Calculated properties

When PmAu$_{5}$Zn (space group I$\bar{4}$m2, no. 119) is calculated with r2SCAN (remark: 4f moments left out), the magnetic moment is 0.00 μB/atom.
When Fe$_{3}$O$_{2}$Br$_{5}$ (space group Cmcm, no. 63) is calculated with r2SCAN+U+rVV10, the magnetic moment is 0.00 μB/atom.
When ScCrO3 (space group R3c) is calculated with PBE, the V/N is 10.7 A^3/atom.
When chalcopyrite ZnSnN$_{2}$ is calculated with HSE06, the theoretical smallest direct gap is 1.17 eV.
When LiAlH$_{2}$ (space group C2/c, no. 15) is calculated with r2SCAN, the V/N is 14.1 A^3/atom.
When LiPd2F5 (space group P21/m) is calculated with r2SCAN, the largest local moment is 1.34 Bohr magnetons, the magnetic polarization J is 0.00 T and the energy of the lowest non-ferromagnetic order relative to the ferromagnetic state is -91 meV per magnetic atom.
We ran HSE06 on Ca$_{3}$O(CN$_{2}$)$_{2}$ (space group P$\bar{3}$m1, no. 164) and found that its theoretical electronic band gap is 5.02 eV.
When Zr$_{2}$PtIn$_{8}$ (space group P4/mmm, no. 123) is calculated with r2SCAN, the modulus of rigidity (G) is 21.9 GPa and the tensile modulus is 61 GPa.
When RbCrS2 (space group R-3m) (start: HSE06) is calculated with G0W0@HSE06, the HSE06+G0W0 band gap is 3.28 eV, the spin-conserving E$_{g}$^dir (G0W0/HSE06) is 3.50 eV, the spin splitting of the conduction band edge (HSE06+G0W0) is 0.19 eV and the VBM exchange splitting ΔE$_{ex}$ (G₀W₀/HSE06) is 0.17 eV.
When PmNiO$_{3}$ (space group Pnma, no. 62) (transition: Curie) is calculated with r2SCAN+U linear response, Monte Carlo, the Curie point from linear-response theory is 499 K.
We ran DD-r2SCANH with spin-orbit coupling on K3InBr3Cl (space group Pm-3m) and found that its DD-r²SCANH E$_{g}$(min. direct) − E$_{g}$(fundamental) is 0.00 eV.
We ran r2SCAN+D4 on LiAsSeS (space group Cc, no. 9) and found that its heat of formation is -0.68 eV/atom.
When NaLiBa$_{2}$F$_{6}$ (space group R$\bar{3}$, no. 148) is calculated with PBEsol, the magnetic moment is 0.00 μB/atom.
We ran PBE on WOs3 (space group Pnma) and found that its ρ$_{calc}$ is 21.23 g cm⁻³, its energy above the convex hull of competing phases is 76 meV atom⁻¹, its cohesion energy is 8.39 eV/atom and its DOS at E$_{F}$ is 0.82 per eV per atom.
We ran r2SCAN on ZrRuSiAs (space group P4/nmm) and found that its ρ$_{calc}$ is 7.23 g cm⁻³, its cohesion energy is 5.46 eV/atom and its DOS at E$_{F}$ is 0.498 per eV per atom.
We ran PBE on Y$_{5}$Pd$_{2}$Pb (space group I4/mcm, no. 140) and found that its ρ$_{calc}$ is 6.78 g cm⁻³, its energy above the convex hull of competing phases is 17 meV atom⁻¹, its cohesion energy is 4.56 eV/atom and its DOS at E$_{F}$ is 1.06 per eV per atom.
We ran r2SCAN on Na$_{2}$CoS$_{2}$ (space group Ibam, no. 72) and found that its largest local moment is 2.18 Bohr magnetons, its magnetic polarization J is 0.00 T and its energy of the lowest non-ferromagnetic order relative to the ferromagnetic state is -125 meV per magnetic atom.
We ran r2SCAN on KCr$_{2}$SbO$_{6}$ (space group P6$_{3}$22, no. 182) and found that its V/N is 14.4 A^3/atom.
When Sc$_{4}$Hf$_{3}$Os$_{5}$ (space group P4/mmm, no. 123) is calculated with r2SCAN, the largest local moment is 0.13 Bohr magnetons, the magnetic polarization J is 0.06 T, the magnitude of the spin polarization at the Fermi level is 49 % and the energy of the lowest non-ferromagnetic order relative to the ferromagnetic state is 22 meV per magnetic atom.
When NH$_{4}$PBr$_{4}$ (space group P$\bar{1}$, no. 2) is calculated with r2SCAN+D4, the theoretical electronic band gap is 3.44 eV.
When K$_{2}$LaCuNbO$_{7}$ (space group I4mm, no. 107) is calculated with r2SCAN, the ρ$_{calc}$ is 4.88 g cm⁻³, the energy above the convex hull of competing phases is 91 meV atom⁻¹, the cohesion energy is 5.24 eV/atom and the DOS at E$_{F}$ is 0.23 per eV per atom.
We ran r2SCAN on Na$_{3}$PtAu$_{2}$ (space group Cmcm, no. 63) and found that its magnetic moment is 0.00 μB/atom.
When Ni$_{3}$Fe$_{3}$Se$_{5}$S$_{3}$ (space group Cm, no. 8) is calculated with r2SCAN, the V/N is 18.1 A^3/atom.
We ran r2SCAN+rVV10 on KCrCl$_{3}$ (space group P2$_{1}$/c, no. 14) and found that its largest local moment is 3.38 Bohr magnetons, its magnetic polarization J is 0.00 T and its energy of the lowest non-ferromagnetic order relative to the ferromagnetic state is -7 meV per magnetic atom.